We ran r2SCAN meta-GGA on the neutral yttrium vacancy in RhYSi (Pnma) and found that its ΔM_tot per vacancy is 0.00 Bohr magnetons.